With PET-OMat-S (machine-learned potential), we obtain for α-TiCr2 (+1.12% shear strain between [001] and [110]) a lowest optical phonon frequency at Γ (imaginary shown as negative) of 229.5 cm-1.